DFT results

Compound	Symmetry	System	measured	Method	Remark	Result
BPSG with an atomic ratio B:P:Si = 3:2:14 (modeled as Si<sub>28</sub>B<sub>6</sub>P<sub>4</sub>O<sub>75</sub>)	-	reaction Si-O + HF → Si-F + H-O of one molecule with one Si-O bond, single site chosen for a low-energy product: bond length 1.61 Å, Si under attack bound to 4 O, departing O bound to 1 B and 1 Si with a bond angle of 130°	-	PBE0-D3(BJ) on r²SCAN+rVV10 geometries	the glass is a bond-switching model	theoretical zone-center band gap of the bare supercell before adding the molecule 7.73 eV; theoretical Γ–Γ gap of the periodic cell at the reactant-complex geometry 7.76 eV; theoretical Γ-point band gap of the cell at the transition state 7.69 eV; theoretical E<sub>g</sub>(Γ) of the product cell 7.67 eV
step in which adsorbed AlI<sub>3</sub> and adsorbed CuI react to give adsorbed AlI<sub>4</sub> and adsorbed Cu on Al-terminated θ-CuAl<sub>2</sub>(001)	-	-	-	harmonic transition-state theory on RPBE//rev-vdW-DF2	further bonds break past the saddle	log10(k<sub>f</sub>/s⁻¹) at 200 °C, per site at unit coverages 0.9; log10(k<sub>f</sub>/s⁻¹) at 300 °C, per site at unit coverages 3.0; log10(k<sub>f</sub>/s⁻¹) at 400 °C, per site at unit coverages 4.4
polar orthorhombic (Pca21) HfO2 with Ca on 3.12% of the cation sites and compensating vacancies on 1.56% of the O sites	-	(111) film at +2% biaxial strain, one quasi-random Hf31CaO63 cell, single domain, axis 1 the long one and 3 along the polarization as counted from fluorite	-	r2SCAN meta-GGA	not checked against measurements	elastic modulus C11 269 GPa; elastic modulus C22 377 GPa; elastic modulus C33 379 GPa; elastic modulus C23 113 GPa; elastic modulus C13 68 GPa; elastic modulus C12 98 GPa
amorphous SiO_x (x = 1.75) in a supercell of composition Si<sub>40</sub>O<sub>70</sub>	-	reaction Si-O + HF → Si-F + H-O of one molecule with one Si-O bond, single bond of length 1.65 Å chosen for a low saddle-point energy, nearest neighbours 3 O and 1 Si for the attacked Si and 2 Si for the leaving O, angle at the latter 135°	-	r²SCAN+rVV10	the glass is a bond-switching model	ΔE<sub>ZPE</sub> (free gas + empty glass → pre-reactive complex) 0.07 eV; ΔE<sub>ZPE</sub> at the TS (vs. free gas + empty glass) -0.01 eV; ΔE<sub>ZPE</sub> for the reaction (starting from the free gas and the empty glass) 0.10 eV
double-layer SnS<sub>2</sub> with a 180° interlayer rotation and atomic planes stacked AbC CbA from bottom to top	-	ε<sub>xx</sub> = ε<sub>yy</sub> = -4%, atomic planes listed from the bottom, A/B/C for anions and a/b/c for cations	-	r²SCAN+rVV10	not checked against measurements	relative energy ΔE (reference: AbC AcB stacking) 62.43 meV per unit cell; spacing of the atomic planes bounding the van der Waals gap 3.735 angstrom
gaseous POBr	-	name: bromooxophosphorus	-	ωB97M-V//ωB97X-D3(BJ)	-	ground-state multiplicity 1
clean GaN(11-20)	-	neutral Ge atom on Ga's site, 1.14 nm² cell	-	r²SCAN+rVV10	the reference has a trapped carrier, so it depends on that one's depth	Bader charge of the Ge atom (in the top atomic layer) 1.51 e; Bader charge of the Ge atom (in the second atomic layer) 2.06 e; Bader charge of the Ge atom (in the third atomic layer) 2.06 e; Bader charge of the Ge atom (in the fourth atomic layer) 2.06 e; Bader charge of the Ge atom (in the fifth atomic layer) 2.06 e
O<sub>3</sub> on fluorinated anatase TiO<sub>2</sub>(101) (5.2 terminal and 5.2 bridging F per nm²)	-	0.86 intact molecules per nm²	-	r²SCAN+rVV10	-	Bader charge on the adsorbate (net, positive for electron loss) 0.01 e; vacuum level shift ΔE<sub>vac</sub> due to adsorption -0.19 eV
amorphous In-Ga oxide (In:Ga = 3:1)	-	In atom (bonded to 5 O at 2.04 to 2.35 Å), defect-free, quenched sample 3	-	LAK on r²SCAN geometries	such values missed their lab check, which had only other elements; a learned potential made the glass; the sign means little, as η is near 1	¹¹⁵In quadrupolar coupling constant C_Q -260 MHz
clean RuAl(110) slab	-	C atom (bonded to 3 H and C; C-C 1.52 Å) of intact adsorbed GaEt3, 1.00 nm⁻² coverage	-	PBEsol ΔSCF on r²SCAN+rVV10 geometries	not checked against measurements; partly dissociated, with a bond stretched by over 18%; at best metastable, as a reacted form is lower	C 1s core-level shift vs. C bonded to 3 H and C in gaseous TEGa (adsorbate-free surface work function added) -1.13 eV
the gas-phase dissociation BCl3(py) → BCl3 + pyridine	-	py: pyridine	-	B2GP-PLYP-D3(BJ)//ωB97X-D3(BJ)	not checked against measurements	bond cleavage energy at 0 K 1.15 eV
elementary step COH* + * → CO* + H* on Mo(321)	-	-	-	r²SCAN+rVV10//rev-vdW-DF2	the same calculation in rev-vdW-DF2 missed its lab check	activation barrier relative to the adsorbed reactant 0.54 eV
rock salt ZrC	Fm-3m	-	a = 4.68 Å (fcc)	GGA-PBEsol	-	lattice parameter a 4.669 angstrom
a free-standing (111) film of 5 cation layers cut from non-polar orthorhombic (Pbcn) HfO2	-	indexed on a 4.9 × 5.7 × 5.2 Å cell, at +1.5% biaxial strain, bare	-	r²SCAN+rVV10	not checked against measurements; the k-mesh can miss a band edge	electron affinity from the bulk CBM, averaged over both surfaces 2.52 eV
CoSi<sub>2</sub>	Fm-3m	self-supporting film (orientation (111), thickness 0.61 nm), 6 atomic planes, both surfaces ending in Si 0.77 Å above the adjacent Co plane as cut, ordered F overlayer adsorbed on the upper surface at a coverage of 8.2 atoms nm⁻²	-	r2SCAN meta-GGA	this method missed its lab check on elements' work functions; may not be converged in k-points	WF (avg. of top and bottom faces) 5.60 eV
bixbyite In<sub>2</sub>O<sub>3</sub>	Ia-3	In-site Bi, charge 0, on the In site with 6 O at 2.13 to 2.23 Å, atom: Bi with 6 O at 2.25 to 2.36 Å, part of the defect	-	PBEsol ΔSCF on r²SCAN geometries	such values missed their lab check, which had only other elements; the frozen core may make Bi's shifts too large; less sure, as charge may have moved towards the hole	Bi 4f core-level binding energy shift relative to substitutional Bi on the In site in charge state +2 -1.56 eV
inward diffusion of O at the Rh(111) surface	-	the most weakly bound atom of an adsorbed layer of 10.6 O atoms/nm² (6 per cell), with the others left on the surface, from its most stable site on the surface to that up to 2.15 Å deep	-	BEEF-vdW + harmonic transition-state theory on rescaled rev-vdW-DF2 geometries and vibrations	not checked against measurements; the saddle leads to a state with a displaced host atom	log10 of the rate coefficient in 1/s at 200 °C -6.9; log10 of the rate coefficient in 1/s at 300 °C -3.4; log10 of the rate coefficient in 1/s at 400 °C -1.0
3C-GaP	-	vacant Ga site, charge -2, spin 1/2, about C3v symmetry, nucleus: P with 4 Ga at 2.36 to 2.39 Å, 3.83 Å from the atom with the most spin, mean of 3 alike	-	r²SCAN on HSE06 geometries	-	spin density integrated over the atom's Voronoi cell 0.042 electrons
interstitial C near the interfaces of SiO<sub>2</sub> on 4H-SiC(0001) and (000-1)	-	1.0 Å into the amorphous SiO2 from interface 1, the Si face, (0001), of 4H-SiC against SiO2, bonded to 1 H + 1 O + 1 Si at charge +2, bonded to 1 O + 3 Si at charge -2	-	HSE06 hybrid DFT	one site in one model; a metastable level; the defect moves or rebonds away from this site; this method missed its lab check	(+2/+1) charge transition level above the VBM of 4H-SiC 0.61 eV; E<sub>C</sub> − E(+2/+1) for 4H-SiC 2.53 eV; (+2/+1) charge transition level above the VBM of amorphous SiO<sub>2</sub> 2.83 eV; conduction band minimum of amorphous SiO<sub>2</sub> minus the (+2/+1) charge transition level 4.64 eV
wurtzite AlN doped with Sc (33.3% of all cation sites), with the dopants filling adjacent c-planes in sequence	-	stress-free Al<sub>32</sub>Sc<sub>16</sub>N<sub>48</sub> supercell, coherent polarization reversal via the layered hexagonal structure	-	r²SCAN+rVV10	this method missed its lab check; real films switch at far lower fields	intrinsic coercive field for forward switching, from the steepest slope of the energy path 16.5 MV/cm; intrinsic coercive field from the maximum slope of the switching path, backward 17.3 MV/cm
reaction Al(C2H5)3Cl* + TiCpCl2* → Ti(C2H5)CpCl2* + Al(C2H5)2Cl* on Al-terminated γ-TiAl(110)	-	-	-	harmonic transition-state theory on r²SCAN+rVV10//rev-vdW-DF2	the same calculation in rev-vdW-DF2 missed its lab check on barriers; the energy of spin polarization is rev-vdW-DF2's; a lower path, on which other bonds change too, may exist; only an estimate, as no saddle converged; the slab's lower magnetic state isn't used; further bonds break past the saddle	log10(k<sub>f</sub>/s⁻¹) at 200 °C, per site at unit coverages -4.5; log10(k<sub>f</sub>/s⁻¹) at 300 °C, per site at unit coverages -1.6; log10(k<sub>f</sub>/s⁻¹) at 400 °C, per site at unit coverages 0.5
InSb	F-43m	(111) coherent twin boundary, rotational twin	-	r2SCAN meta-GGA	not checked against measurements	fault energy per unit area 16.7 mJ/m²; unrelaxed fault energy 17.1 mJ/m²
hydroxylated monoclinic ZrO2(-111), with 4.5 bridging OH per nm², carrying the product of Mo(CO)6 → Mo(CO)5* + CO	-	reaction Mo(CO)5* + H2 → Mo(CO)5(H2) (which leaves the surface), surface cell area 1.33 nm²	-	r²SCAN+rVV10	-	Bader partial charge on the reacting O atom in the transition-state structure -1.24 e; Bader partial charge on the reacting Mo atom in the transition-state structure 1.44 e
alpha-Ga<sub>2</sub>O<sub>3</sub>	R-3c	O-site H, q = +1	-	GGA-PBEsol	-	d_H–Ga (2 nearest Ga) 1.86 angstrom; spring constant along the H–Ga axis for each of the 2 nearest Ga atoms 0.2 eV/Å²; interatomic distance r(H–Ga) to the 3rd through 4th closest Ga atoms 2.41 angstrom; k<sub>stretch</sub>(H–Ga) for the 3rd–4th nearest Ga -0.8 eV/Å²